Computed values

| crystal | space group | system | theory | remark | result |
|---|---|---|---|---|---|
| cubic yttrium sesquioxide | - | Co_Y, charge -2, spin 1, on the Y site with 6 O at a mean 2.28 Å, about C1 symmetry, nucleus: Y with 6 O at 2.21 to 2.36 Å, 3.26 Å from the atom with the most spin | DD-PBE0 on HSE06 geometries | - | local spin population from Voronoi analysis -0.037 electrons |
| Zn substituting for Ir at the Σ3 (111)[1-10] symmetric tilt grain boundary in CsCl-type IrAl | - | most stable site, one solute atom per 0.62 nm² | r2SCAN | - | solute-to-nearest-Ir distance for the Zn solute 2.47 angstrom; solute-to-nearest-Al distance for the Zn solute 2.54 angstrom; net atomic charge of the Zn solute (Bader) -0.24 e; Voronoi polyhedral volume of the Zn solute atom 15.0 Å³ |
| surface reaction NbF5(a) → NbF4(a) + F(a) on the Si termination of NbSi2(10-12) in the presence of 13.7 preadsorbed Si atoms per nm² | - | 1.53 nm² of surface per periodic cell | r2SCAN+rVV10//rev-vdW-DF2 | the same calculation in rev-vdW-DF2 missed its lab check on clean surfaces' barriers; a ligand has nearly left the adsorbed molecule; the layer has a lower arrangement that the search missed | activation barrier relative to the adsorbed reactant 0.03 eV |
| aqueous cleavage of the Sn-O bond of Sn(OH)3-OIn(OH)2(H2O) (a cluster model of an oxide of In, Ga, Zn or Sn, such as IGZO or ITO) by oxalic acid | - | 3 added explicit waters, c(etchant) = 1 mol/L, via initial addition of the new group to the metal | ωB97M-V/SMD//B3LYP-D4 | this method missed its lab check; the metal has fewer neighbors than in many solids, so may react far more easily than its film; the metal may hold too few waters; ωB97M-V's barriers on metals are below measured ones; forms with a further bridge, which can be much lower, were left out | in vacuo electronic energy contribution to the free energy of activation at 25 °C 185.6 kJ/mol; continuum solvation contribution to the Gibbs energy of activation at 25 °C -91.8 kJ/mol; vibrational zero-point term in the activation Gibbs energy at T = 25 °C -15.9 kJ/mol; thermal enthalpy term in the activation free energy at 25 °C 5.0 kJ/mol; entropic contribution (−TΔS‡) to the Gibbs free energy of activation at 25 °C -13.3 kJ/mol |
| a single Ta adatom on Rh(100) | - | - | r2SCAN+rVV10 | this method missed its lab check on metal adatoms; the program warned about an electronic state; one such structure, met by chance | ΔE_ads relative to the free atom, after incorporation into or rearrangement of the surface -9.159 eV |
| Si3H8 on Si-terminated tetragonal MoSi2(112) with 4.0 N(CH3)2 nm⁻² preadsorbed | - | 1.24 nm² of surface per periodic cell | rev-vdW-DF2 | - | net QTAIM charge on the adsorbate 0.00 e; ΔWF on adsorption 0.10 eV; upper end of the adsorbate's harmonic vibrational spectrum 2166 cm-1 |
| amorphous oxide of In and Zn in the atomic ratio 1:2 | - | Zn atom (bonded to 4 O; 3.44 Å from the defect) at interstitial H (charge -1; as a hydroxyl; nearest metals In at 2.4 Å, Zn at 2.5 Å, Zn at 2.5 Å, In at 2.6 Å and Zn at 3.4 Å) | HSE06 on r2SCAN geometries | such values missed their lab check; a learned potential made the glass; it may ionize in a larger cell; metals trap two of the electrons, and in HSE06 such forms are almost never as stable as charge +1 | ⁶⁷Zn NMR quadrupolar coupling parameter C_Q 14.3 MHz |
| wurtzite CdSe (P63mc) with Br on 6.25% of the Se sites (1.1×10²¹ cm⁻³) | - | periodic array of neutral dopants, at the undoped r2SCAN+rVV10 lattice, no spin-orbit coupling | HSE06 on r2SCAN geometries | this method missed its lab check | electron optical mass parallel to c for the rigid-band host at equal carrier concentration 0.422 m0; optical effective mass perpendicular to the c axis (undoped host, rigid bands, same electron concentration) 0.454 m0 |
| (110)-oriented copper with 2.8 × 10¹⁴ nitrogen atoms/cm² added to its bare surface | - | recoil ejection of N from the surface, N atom 0.02 Å below the topmost atom, with 4 N-Cu bonds to the surface, 5.247 eV recoil along the outward surface normal, 0.72 nm² cell, 0 K, single trajectory | r2SCAN molecular dynamics | - | N kinetic energy perpendicular to the surface at 6.47 fs 4.59 eV; N kinetic energy perpendicular to the surface at 13.75 fs 3.17 eV; N kinetic energy perpendicular to the surface at 21.32 fs 1.78 eV; N kinetic energy perpendicular to the surface at 34.54 fs 0.78 eV; N kinetic energy perpendicular to the surface at 51.32 fs 0.43 eV; N kinetic energy perpendicular to the surface at 76.58 fs 0.22 eV |
| Ag(111)-supported Zn6 cluster | - | adsorption only, no surface reaction | RPBE | the same calculation in r2SCAN+rVV10 missed its lab check | energy difference between heaped or upright and flat-lying structures (former minus latter) 0.03 eV |
| clean (0001)-oriented α-Al2O3 slab | - | etch step Cl2(g) → Cl (on 1 Al) + Cl (on 1 O), with the surface's O-Al formed (Cl2 breaking its Cl-Cl bond), simulation cell with a 1.37 nm² cross-section parallel to the surface | transition-state theory on r2SCAN+rVV10 | not checked against measurements | log10(rate/s⁻¹) per free site, from the gas at 1 Torr and 250 °C 4.3; log10(rate/s⁻¹) per free site, from the gas at 1 Torr and 600 °C 3.6; log10 of the rate coefficient in s⁻¹ for crossing the activation barrier from the adsorbed state, 25 °C 5.7; log10 of the rate coefficient in s⁻¹ for crossing the activation barrier from the adsorbed state, 250 °C 8.5; log10 of the rate coefficient in s⁻¹ for crossing the activation barrier from the adsorbed state, 600 °C 10.1 |
| a single Bi adatom on bare InP(110) | - | - | PBEsol | the same calculation in r2SCAN+rVV10 missed its lab check on metal adatoms | adsorption energy referenced to the isolated gas-phase atom (negative if bound) -2.141 eV |
| indium monoarsenide(100) surface | F-43m | relaxed 1×1 slab, thickness 18.3 Å, interlayer spacing at the cut 1.53 Å, one side In-terminated and the other As-terminated | r2SCAN | the clean faces are a reconstruction, which may need heat to form; may depend on the slab's thickness | WF (on the side cut with In outermost) 4.5 eV; WF (on the side cut with As outermost) 4.3 eV |
| H_O (one H on an O site) in amorphous Al-Sn-Zn oxide with Al:Sn:Zn = 1:2:4 | - | site-averaged, Fermi level at the conduction band minimum (n-type limit), ½O2 and ½H2 references | HSE06 | a learned potential made the glass; not checked against measurements | energy of formation for charge state +1 2.95 eV |
| monoclinic (P21/c) HfO2 with Y on 6.25% of the cation sites and H on 3.12% of the anion sites | - | stress-free, one quasi-random Hf30Y2O62H2 cell | r2SCAN+rVV10 | - | unit-cell angle β 99.2 degrees; cell volume normalised by the number of cation sites 34.59 Å³ |
| Si3H8* → SiH3SiHSiH3* + H*, Ni/Si-terminated NiSi(111), 0.6 iPr-dad nm⁻² precoverage | - | 1.54 nm² cell, iPr-dad: 1,4-diisopropyl-1,4-diazabutadiene | optB88-vdW//rev-vdW-DF2 | the same calculation in rev-vdW-DF2 missed its lab check on clean surfaces' barriers; an adsorbed state may be short-lived; getting through the layer probably has a higher barrier; no saddle, as the path falls straight to the products | proposed-path barrier height above the adsorbed initial state 0.15 eV |
| diamond cubic Si | Fd-3m | Se on Si's site next to interstitial Ni, in its lowest form at each charge | HSE06 | - | change in defect formation energy at -1.5% volumetric strain under hydrostatic deformation, charge state 0 63 meV; change in defect formation energy at +1.5% volumetric strain under hydrostatic deformation, charge state 0 -65 meV; change in defect formation energy at +2% biaxial strain in the (001) plane, most favorable orientation, charge state 0 -216 meV; ΔE_form (-1% strain, uniaxial stress ∥ [110], q = 0, most stable orientation) -10 meV; ΔE_form (+1% strain, uniaxial stress ∥ [110], q = 0, most stable orientation) -64 meV |
| amorphous phase of In-Ga-Zn-O with 3:2:1 cation stoichiometry | - | In atom (bonded to 5 O; to 6 O without the defect; 2.30 Å from the defect) at an O vacancy (charge 0; the missing O was bonded to 3 In; nearest metals In at 1.7 Å, In at 2.0 Å, In at 2.3 Å, Ga at 3.0 Å and Ga at 3.5 Å) | r2SCAN | such values missed their lab check, which had only other elements; a learned potential made the glass | ¹¹⁵In NMR quadrupolar coupling parameter C_Q 224 MHz; quadrupolar asymmetry parameter ηQ 0.54 |
| ferroelectric Pca2_1 Hf0.5Zr0.5O2(001) film sandwiched between N-terminated TiN(111) electrodes under short-circuit conditions | - | 8 cation planes thick, ordered alloy, rock-salt TiN strained to fit the film, abrupt single-domain model, polarization counted from cubic fluorite, with 1/2 O removed for each outermost cation at its top interface, polarized away from the top interface, at the interface that the polarization points away from | r2SCAN+rVV10 | not checked against measurements | out-of-plane separation Δz between the film's outermost cations and the electrode's terminating plane 2.10 angstrom; corrugation of the electrode plane nearest the film 0.23 angstrom; σ_Bader (electrode half next to the interface) -2.89 e/nm²; mean Bader charge on the outermost oxygen atoms of the film -1.06 e; max. height of film O above the film's terminating cation layer 1.09 angstrom |
| amorphous oxide of In and Zn in the atomic ratio 2:1 | - | In atom (bonded to 6 O at 2.09 to 2.42 Å), defect-free quenched configuration #3 | r2SCAN with semicore states | such values missed their lab check, which had only other elements; a learned potential made the glass | ¹¹⁵In NMR quadrupolar coupling parameter C_Q -227 MHz |
| m-zirconium(IV) oxide | - | Mo_Zr, lowest-energy configuration for each charge state | r2SCAN | the supercell may bias an open shell's anisotropy; not checked against measurements | lowest eigenvalue of the elastic dipole tensor in charge state 0 (positive for lattice expansion) -5.9 eV; second-largest principal component of the elastic dipole tensor for charge state 0 (positive if the defect expands the lattice) -5.3 eV; largest principal value of the elastic dipole tensor in charge state 0 (positive for lattice expansion) -2.5 eV |
| gallium mononitride | - | nearest-neighbor Cd_Ga–Si_Ga pair, charge +1, spin 1/2, about C1 symmetry, nucleus: Ga with 4 N at 1.93 to 1.97 Å, 5.16 Å from the atom with the most spin | PBEsol on HSE06 geometries | - | CQ(⁶⁹Ga) 3.65 MHz; local spin population from Voronoi analysis 0.003 electrons |
| ScAl7N8 | Cm | B_Sc, chemically ordered alloy | HSE06 | - | nearest-neighbour B–N distance, charge state +1 1.53 angstrom; B off-site displacement, q = +1 0.43 angstrom |
| Y/Al(111) (single adatom) | - | - | transition-state theory on r2SCAN+rVV10 | this method missed its lab check on barriers | Γ_hop per path in the easiest direction at 25 °C 4.9e+09 s⁻¹; Γ_hop per path in the easiest direction at 100 °C 1.6e+10 s⁻¹; Γ_hop per path in the easiest direction at 250 °C 6e+10 s⁻¹ |
| amorphous Ga2O3 | - | O atom (bonded to 3 Ga; 3.64 Å from the defect) at interstitial H (charge -1; as H on metal; nearest metals Ga at 1.7 Å, Ga at 1.8 Å, Ga at 2.6 Å, Ga at 2.9 Å and Ga at 3.2 Å) | r2SCAN | not checked against measurements; a learned potential made the glass; usually not the lowest form at this charge; without the cell's charged background, about 0.2 eV higher per unit of positive charge; with the core hole its sign may differ | initial-state O 1s core-level binding energy shift relative to the O average in the defect-free film -0.95 eV; initial-state O 1s core-level shift (CLS) from the same atom's binding energy in the pristine structure -0.33 eV |
| ruthenium monosilicide | Pm-3m | Cr diffusion via vacancies, on the Si sublattice, in a pair with one Si vacancy | optB86b-vdW on r2SCAN geometries | the same calculation in r2SCAN missed its lab check | extrinsic diffusion activation energy (fixed vacancy concentration) 3.59 eV |
| OH-covered wurtzite ZnO(0001) with 5.6 bridging OH groups per nm² | - | reaction O-SnMe3* + H2O → O-SnMe2(OH)* + CH4 (co-reactant's ligand exchange; following O-H* + SnMe4 → O-SnMe3* + CH4; the grafted Sn is bonded to one O of the surface), cell cross-section 1.08 nm² parallel to the surface | HSE06-D3(BJ)//r2SCAN+rVV10 | r2SCAN+rVV10 missed its lab check on barriers; a higher saddle may lie on the way; the barrier may be largely the molecule's release from another site; the polar slab has an unscreened field; the saddle covers only a later part of the step; the saddle covers only part of the step | Eb,rev referenced to the adsorbed products 1.39 eV |
| Ni2Al3 | P-3m1 | migration of the N interstitial | RPBE on rescaled r2SCAN geometries | not checked against measurements; the lowest interstitial has a host atom off its site, which may take a high barrier to reach; in the undisturbed crystal it would dissolve less, bind to vacancies more strongly and perhaps move faster; one hop wasn't confirmed by a DFT saddle, so a barrier may be higher; reaching this path from the most stable site may cost more | Em (3D diffusion, without ZPE) 1.91 eV; energy barrier to diffusion in 3D with zero-point vibrational energy from r2SCAN 1.89 eV |
| first saddle point on the reaction path for Si–O bond breaking by water with H2SO4 assistance in the water-solvated SiO2 model cluster Si(OSiH3)3-OH | - | 3 further explicit waters, etchant at 1 mol/L, its parts already together, associative path; at this point: Si-O forms and H transfer | ωB97M-V/SMD//B3LYP-D4 | - | Si–O(leaving group) Wiberg bond index 0.53; central Si atomic charge (IAO) 1.92 e; intrinsic atomic orbital (IAO) charge of the departing oxygen -0.73 e; bond order (Wiberg) of the nascent Si–O bond 0.20 |
| uncovered (110) face of tantalum | - | Xe atom (no bond to the surface) of reacted XeF2 (split into Xe (with no bond to the surface) and 2 × F (on Ta)), θ = 0.81 nm⁻² | RPBE ΔSCF on r2SCAN+rVV10 geometries | its lab check passed, but had no case like this; other products may be lower | Xe 3d5/2 core-level binding energy (CLBE, Fermi-level reference, aligned to one measured peak) 670.41 eV |
| reaction Cu(hfac)(vtms)* + H* → Cu(vtms)* + Hhfac* on Al-terminated θ-CuAl2(001) precovered with 13.7 H per nm² | - | 1.83 nm² cell, Hhfac: hexafluoroacetylacetone (enol), hfac: hexafluoroacetylacetonate, vtms: vinyltrimethylsilane, SiC5H12 | optB88-vdW//rev-vdW-DF2 | the same calculation in rev-vdW-DF2 missed its lab check on clean surfaces' barriers; the surface itself rearranges; the layer rearranges into a higher form than its reference, and a lower one may exist; it may split as it lands; may include a further rebuilding of the surface | activation barrier from reactants adsorbed at infinite separation 2.04 eV |
| zinc-blende ZnSe | F-43m | N on Se's site next to a vacancy of Se, charge -1, Cs symmetry, local vibrational mode: the 3rd highest of 4, mainly a stretch of Zn-N | PBEsol at r2SCAN's lattice | the structure may be metastable in r2SCAN | harmonic mode frequency ω (64-site supercell, Brillouin zone sampled at one point) 495 cm-1 |